Computed values

* a-InGaZnO (In:Ga:Zn = 1:3:6), O atom (bonded to 4 Zn; 3.92 Å from the defect) at interstitial H (charge +1; as a hydroxyl; nearest metals Ga at 2.2 Å, Zn at 2.3 Å, Zn at 2.3 Å, Zn at 2.7 Å and Zn at 2.8 Å): HSE06 on r²SCAN geometries (remark: such values missed their lab check; a learned potential made the glass; includes a lasting rearrangement of the glass) quadrupole coupling C_Q of ¹⁷O -3.01 MHz
* β-Si3N4(0001) termination carrying 6.0 NH2 + 6.0 NH per nm², O atom (in C2CoNO3; bonded to N) of the adsorbed product of the step Co(CO)3(NO) → Co(CO)2(NO)* + CO, coverage 0.67 per nm²: r²SCAN ΔSCF on r²SCAN+rVV10 geometries (remark: its lab check passed, but had no case like this; the product may have lower forms; less sure, as electrons probably drifted into a level that the hole pulls down) core-level O 1s binding energy (from the vacuum level of the adsorbate-free surface, calibrated to one measured line) 537.03 eV
* monoclinic hafnium(IV) oxide (space group P21/c, no. 14), defect pair of a Lu-for-Hf substitution and an O vacancy (LuHf–VO), on the O site with 3 Hf neighbours at a mean 2.08 Å, net spin 0 μB at charge +1 and 1 μB at charge 0, in a metastable form at charge 0: HISS + one-dimensional multiphonon theory with HSE06 coupling (remark: from an extrapolated curve; near or past the s-wave limit, so it only shows fast capture; such values missed their lab check badly, and real capture can be far faster) direct multiphonon capture cross-section at 300 K (electron capture at charge +1) 1e-14 cm²
* gas-phase protolysis TiCp(OH)2Cl + H2O → TiCp(OH)3 + HCl: r²SCAN-D4//ωB97X-D3(BJ) (remark: the same calculation in ωB97M-V missed its lab check on activation energies; the saddle lies below the separated products) activation enthalpy at 298 K (from separated reactants, singlet path) 14.7 kJ/mol
* zinc-blende cadmium(II) telluride, K-for-Cd substitution (KCd): HSE06 distance from the K atom to its nearest neighbour, Te (charge +1) 3.42 Å, displacement of the K atom from the lattice site (charge +1) 1.50 Å, distance from the K atom to its nearest neighbour, Te (charge -1) 3.13 Å, displacement of the K atom from the lattice site (charge -1) 2.18 Å
* Ti-doped 2H-MoS2 (P63/mmc) with 2% of Mo sites substituted (3.7×10²⁰ cm⁻³), bulk layered crystal, periodic array of neutral dopants, at the undoped r2SCAN+rVV10 lattice, no spin-orbit coupling: r²SCAN on r²SCAN+rVV10 geometries (remark: not checked against measurements; its carriers just fill a band of the ordered array, and might be free in a random alloy) energy of the conduction valley at K relative to the band edge (undoped host) 0.064 eV, change on doping in the energy of the conduction valley at K relative to the band edge -0.003 eV
* titanium disilicide (TiSi2) (space group Cmcm, no. 63), interstitial He (He_i) diffusion: PBEsol on rescaled r²SCAN geometries (remark: not checked against measurements; the barrier within one plane is at rougher settings; reaching this path from the most stable site may cost more) migration barrier for diffusion within the (010) plane (without zero-point energy) 1.13 eV, migration barrier for diffusion within the (010) plane (with zero-point energy from r2SCAN) 1.09 eV
* c-diindium trioxide, Au-for-In substitution (AuIn), charge +1, spin 1/2, on the In site with 6 O at a mean 2.18 Å, about Ci symmetry, nucleus: In with 6 O at 2.11 to 2.23 Å, 3.84 Å from the atom with the most spin, mean of 2 alike: HSE06 (remark: this charge is never the stable one) quadrupole coupling eQVzz/h of ¹¹⁵In -139 MHz, field-gradient asymmetry η 0.21, net spin on the atom (in its Voronoi cell) 0.000 electrons
* wurtzite gallium mononitride (space group P63mc, no. 186), defect pair of a Be-for-Ga substitution and F at an interstitial site (Be_Ga–F_i), in its lowest form at each charge: DD-r²SCAN (remark: not checked against measurements) lowest principal value of the elastic dipole (positive if it expands the crystal) (charge 0) -2.4 eV, middle principal value of the elastic dipole (positive if it expands the crystal) (charge 0) -0.2 eV, highest principal value of the elastic dipole (positive if it expands the crystal) (charge 0) 14.8 eV
* InN (P63mc) with S on 1.39% of the N sites (4.5×10²⁰ cm⁻³), periodic array of neutral dopants, at the undoped r2SCAN lattice, no spin-orbit coupling: r2SCAN (remark: the same calculation in HSE06 missed its lab check) rise of the absorption edge (undoped host with as many electrons in jellium) 1.351 eV, optical effective mass (undoped host with as many electrons in jellium) 0.334 m_e, unscreened plasma energy (undoped host with as many electrons in jellium) 1.36 eV
* initially bare α-quartz SiO2(0001), closed by siloxane bridges, after replacing 3.5 O per nm² by S, 1.44 nm² cell: r²SCAN+rVV10 (remark: from a provisional projection) mean ICOHP of the intact back bonds to O before the modification (surface Si bonded to 1 S of the added atoms) -9.11 eV, mean ICOHP of the intact back bonds to O after the modification (surface Si bonded to 1 S of the added atoms) -8.75 eV
* wet-chemical Ge-Si bond oxidation in SiGe (GeH(OH)2-SiH3 cluster) by aqueous H2O2 containing HCl, 3 further explicit waters, etchant at 1 mol/L, its parts already together, multistep oxidation: PBE0-D3(BJ)/SMD//B3LYP-D4 (remark: this method missed its lab check; ωB97M-V's barriers for Ge and SiGe are far above those from measured etch rates) Gibbs energy barrier at 25 °C (largest rise from the reactants or any minimum reached first) 68.3 kJ/mol, log10 of the Eyring rate per bond in s⁻¹ (25 °C, 1 mol/L of preassociated etchant) 0.8
* α-AlF3(01-12), six-coordinated site, reaction Al(NMe2)* + F* + Ga(NMe2)3(g) → Al(NMe2)2* + GaF(NMe2)2(g) at a top Al atom (originally bonded to 6 F), 1.92 nm² cell: ωB97M-V//r²SCAN+rVV10 (remark: not checked against measurements; a state may be metastable) reaction energy of the ligand's uptake 0.49 eV
* Rh(100) surface reaction Rh(cod)* + O* → Rh* + cyclo[CH(O)CH2CH2CHCHCH2CH2CH]*, cod: 1,5-cyclooctadiene: rev-vdW-DF2 (remark: this method puts whole depositions too far uphill) reaction energy (each species adsorbed separately) 0.72 eV
* a free-standing (-111) film of 6 cation layers cut from monoclinic (P21/c) ZrO2, bare, doped with 1 Ce for Zr per 44 Å² cell, dopants in the outermost cation layer: r²SCAN+rVV10 (remark: this method missed its lab check) segregation energy from the film's middle (negative if favorable) -0.925 eV per Ce
* near-interface Ga_Hf in an a-HfO2/a-InGaZn4O7 stack, 6.0 Å into the amorphous HfO2 from interface 2, at a site bonded to 6 O: TASK (remark: one site in one model; a metastable level in HSE06; involves a charge at which the stack's own anions bond to each other; a charge may be bound only by the small cell; the same calculation in HSE06 missed its lab check) transition level above valence band of amorphous InGaZn4O7 (+1/0) 1.02 eV